Computed values

monoclinic HfO2 (space group P21/c), Sn on Hf's site next to Sn on Hf's site, charge -1, spin 1/2, about C1 symmetry, nucleus: O with 3 Hf at 2.12 to 2.20 Å and 1 Sn at 2.36 Å, 2.36 Å from the atom with the most spin | r²SCAN on HSE06 geometries (remark: this charge is never the stable one; in a test radical the isotropic part was over 25% off the all-electron value) | isotropic ¹⁷O hyperfine coupling a -57.2 MHz | axial ¹⁷O hyperfine coupling b (A∥ = a + 2b) -8.38 MHz
tetragonal SrTiO3, iridium replacing titanium, charge 0, spin 1/2, about C1 symmetry, nucleus: O with 1 Ir at 1.96 Å, 1 Ti at 1.99 Å and 2 Sr at 2.67 Å, 1.96 Å from the atom with the most spin | hybrid DFT (HSE06) (remark: some of the distortion may be the host's own) | isotropic ¹⁷O hyperfine coupling a -5.63 MHz | axial ¹⁷O hyperfine coupling b (A∥ = a + 2b) -13.7 MHz | quadrupole coupling eQVzz/h of ¹⁷O -5.21 MHz | field-gradient asymmetry η 0.46 | net spin on the atom (in its Voronoi cell) 0.083 electrons | net s spin on the atom (in its PAW sphere) 0.001 electrons
rutile SnO2 (space group P42/mnm), technetium replacing tin, charge 0, spin 3/2, about D2h symmetry, nucleus: O with 1 Tc at 2.02 Å and 2 Sn at 2.07 Å, 2.02 Å from the atom with the most spin, mean of 4 alike | PBEsol on HSE06 geometries | isotropic ¹⁷O hyperfine coupling a 0.57 MHz | axial ¹⁷O hyperfine coupling b (A∥ = a + 2b) -3.30 MHz | quadrupole coupling eQVzz/h of ¹⁷O 5.86 MHz | net spin on the atom (in its Voronoi cell) 0.100 electrons
rutile TiO2 (space group P42/mnm), iridium replacing titanium, charge +2, spin 3/2, about D2h symmetry, nucleus: O with 3 Ti at 1.93 to 2.00 Å, 4.56 Å from the atom with the most spin, mean of 8 alike | DD-PBE0 on HSE06 geometries | isotropic ¹⁷O hyperfine coupling a -0.18 MHz | axial ¹⁷O hyperfine coupling b (A∥ = a + 2b) -0.40 MHz | net spin on the atom (in its Voronoi cell) 0.006 electrons
theta-Al2O3 (space group C2/m), Ga on Al's site next to Si on Al's site, charge 0, spin 1/2, on the Al site with 4 O at a mean 1.77 Å and the Al site with 4 O at a mean 1.77 Å, about C1 symmetry, nucleus: O with 1 Ga at 1.90 Å and 3 Al at 1.91 to 1.94 Å, 3.37 Å from the atom with the most spin | hybrid DFT (HSE06) (remark: this charge is never the stable one) | isotropic ¹⁷O hyperfine coupling a -81.0 MHz | axial ¹⁷O hyperfine coupling b (A∥ = a + 2b) -8.30 MHz | quadrupole coupling eQVzz/h of ¹⁷O -1.73 MHz | field-gradient asymmetry η 0.20 | net spin on the atom (in its Voronoi cell) 0.059 electrons | net s spin on the atom (in its PAW sphere) 0.009 electrons
HfSiO4 (space group I41/amd), phosphorus replacing silicon complexed with a missing hafnium atom, charge 0, spin 1/2, about C1 symmetry, nucleus: O with 1 Si at 1.61 Å and 2 Hf at 2.12 to 2.28 Å, 2.75 Å from the atom with the most spin | DD-PBE0 on HSE06 geometries (remark: this charge is never the stable one) | isotropic ¹⁷O hyperfine coupling a -1.18 MHz | axial ¹⁷O hyperfine coupling b (A∥ = a + 2b) -3.88 MHz | quadrupole coupling eQVzz/h of ¹⁷O -2.90 MHz | net spin on the atom (in its Voronoi cell) 0.019 electrons
alpha-quartz SiO2 (space group P3221), fluorine replacing oxygen complexed with sulfur replacing oxygen, charge 0, spin 1/2, about C1 symmetry, nucleus: O with 2 Si at 1.60 to 1.61 Å, 2.97 Å from the atom with the most spin | DD-PBE0 on HSE06 geometries (remark: this charge is never the stable one) | isotropic ¹⁷O hyperfine coupling a -55.5 MHz | axial ¹⁷O hyperfine coupling b (A∥ = a + 2b) -6.92 MHz | quadrupole coupling eQVzz/h of ¹⁷O -5.85 MHz | net spin on the atom (in its Voronoi cell) 0.082 electrons
rutile GeO2 (space group P42/mnm), Al on Ge's site next to Si on Ge's site, charge 0, spin 1/2, about Cs symmetry, nucleus: O with 1 Si at 1.94 Å, 1 Al at 2.01 Å and 1 Ge at 2.02 Å, with the most spin | PBEsol on HSE06 geometries | isotropic ¹⁷O hyperfine coupling a -17.3 MHz | axial ¹⁷O hyperfine coupling b (A∥ = a + 2b) -57.0 MHz | quadrupole coupling eQVzz/h of ¹⁷O -1.40 MHz | net spin on the atom (in its Voronoi cell) 0.381 electrons
beta-Ga2O3, gold replacing gallium, charge -1, spin 1/2, on the Ga site with 6 O at a mean 2.00 Å, about C1 symmetry, nucleus: O with 3 Ga at 1.85 to 2.05 Å and 1 Au at 2.25 Å, 2.25 Å from the atom with the most spin | DD-PBE0 on HSE06 geometries | isotropic ¹⁷O hyperfine coupling a -62.6 MHz | axial ¹⁷O hyperfine coupling b (A∥ = a + 2b) -15.3 MHz | quadrupole coupling eQVzz/h of ¹⁷O -2.57 MHz | net spin on the atom (in its Voronoi cell) 0.090 electrons
wurtzite ZnO, silver replacing zinc complexed with hydrogen at an interstitial site, charge +1, spin 1/2, about Cs symmetry, nucleus: O with 3 Zn at 1.94 to 2.01 Å and 1 Ag at 2.02 Å, 2.02 Å from the atom with the most spin, mean of 2 alike | r²SCAN on HSE06 geometries (remark: sensitive to the k-mesh; in a test radical the isotropic part was over 25% off the all-electron value) | isotropic ¹⁷O hyperfine coupling a -21.7 MHz | axial ¹⁷O hyperfine coupling b (A∥ = a + 2b) -22.8 MHz
HfZrO4 (space group Pc), Ta on Hf's site next to interstitial H, polar orthorhombic phase, Hf and Zr in alternate (001) planes, charge +1, spin 1/2, about C1 symmetry, nucleus: O with 1 Ta at 2.13 Å, 2 Zr at 2.16 to 2.26 Å, 1 Hf at 2.26 Å and 1 H at 2.43 Å, 2.13 Å from the atom with the most spin | hybrid DFT (HSE06) (remark: this charge is never the stable one) | isotropic ¹⁷O hyperfine coupling a 1.57 MHz | axial ¹⁷O hyperfine coupling b (A∥ = a + 2b) -4.04 MHz | quadrupole coupling eQVzz/h of ¹⁷O 0.95 MHz | field-gradient asymmetry η 0.35 | net spin on the atom (in its Voronoi cell) 0.039 electrons | net p spin on the atom (in its PAW sphere) 0.008 electrons
baddeleyite (ZrO2), sulfur replacing oxygen, charge -1, spin 1/2, on the O site with 3 Zr at a mean 2.09 Å, about C1 symmetry, nucleus: O with 4 Zr at 2.15 to 2.28 Å, 3.82 Å from the atom with the most spin | PBEsol on HSE06 geometries | isotropic ¹⁷O hyperfine coupling a 0.14 MHz | axial ¹⁷O hyperfine coupling b (A∥ = a + 2b) -2.24 MHz | quadrupole coupling eQVzz/h of ¹⁷O -0.43 MHz | net spin on the atom (in its Voronoi cell) 0.021 electrons
MgO (space group Fm-3m), hafnium replacing magnesium, charge 0, spin 1, about C2h symmetry, nucleus: O with 6 Mg at 2.10 to 2.11 Å, 3.64 Å from the atom with the most spin, mean of 4 alike | r²SCAN on HSE06 geometries (remark: in a test radical the isotropic part was over 25% off the all-electron value) | isotropic ¹⁷O hyperfine coupling a -9.52 MHz | axial ¹⁷O hyperfine coupling b (A∥ = a + 2b) -0.47 MHz
Si2N2O (space group Cmc21), carbon replacing nitrogen complexed with phosphorus replacing silicon, charge -1, spin 1/2, about C1 symmetry, nucleus: O with 1 Si at 1.63 Å and 1 P at 1.74 Å, 1.74 Å from the atom with the most spin | r²SCAN on HSE06 geometries (remark: this charge is never the stable one; in a test radical the isotropic part was over 25% off the all-electron value) | isotropic ¹⁷O hyperfine coupling a -130 MHz | axial ¹⁷O hyperfine coupling b (A∥ = a + 2b) -25.3 MHz
InGaZnO4 (space group P2/m), tungsten replacing indium, Ga and Zn ordered in rows, charge +1, spin 1, on the In site with 6 O at a mean 2.19 Å, about C2h symmetry, nucleus: O with 1 Ga at 1.99 Å, 1 W at 2.12 Å and 2 In at 2.24 Å, 2.12 Å from the atom with the most spin, mean of 2 alike | PBEsol on HSE06 geometries (remark: sensitive to the k-mesh) | isotropic ¹⁷O hyperfine coupling a -4.83 MHz | axial ¹⁷O hyperfine coupling b (A∥ = a + 2b) 1.37 MHz | quadrupole coupling eQVzz/h of ¹⁷O 1.59 MHz | net spin on the atom (in its Voronoi cell) 0.059 electrons
cubic Y2O3, germanium replacing yttrium complexed with the oxygen self-interstitial, charge +2, spin 1/2, on the Y site with 6 O at a mean 2.28 Å, about C1 symmetry, nucleus: O with 4 Y at 2.23 to 2.34 Å, 2.73 Å from the atom with the most spin | DD-PBE0 on HSE06 geometries | isotropic ¹⁷O hyperfine coupling a -11.0 MHz | axial ¹⁷O hyperfine coupling b (A∥ = a + 2b) -10.1 MHz | quadrupole coupling eQVzz/h of ¹⁷O 0.80 MHz | net spin on the atom (in its Voronoi cell) 0.056 electrons
bixbyite In2O3 (space group Ia-3), Mo on In's site next to N on O's site, charge +1, spin 1/2, on the In site with 6 O at a mean 2.19 Å, about C1 symmetry, nucleus: O with 1 Mo at 2.00 Å and 3 In at 2.27 Å, 2.0 Å from the atom with the most spin | r²SCAN on HSE06 geometries (remark: in a test radical the isotropic part was over 25% off the all-electron value) | isotropic ¹⁷O hyperfine coupling a -7.92 MHz | axial ¹⁷O hyperfine coupling b (A∥ = a + 2b) -5.85 MHz
A-type La2O3, germanium replacing lanthanum complexed with silicon replacing lanthanum, charge +1, spin 1/2, about C1 symmetry, nucleus: O with 5 La at 2.42 to 2.81 Å, 3.3 Å from the atom with the most spin, mean of 2 alike | PBEsol on HSE06 geometries (remark: this charge is never the stable one) | isotropic ¹⁷O hyperfine coupling a -8.84 MHz | axial ¹⁷O hyperfine coupling b (A∥ = a + 2b) -4.42 MHz | quadrupole coupling eQVzz/h of ¹⁷O 1.06 MHz | net spin on the atom (in its Voronoi cell) 0.036 electrons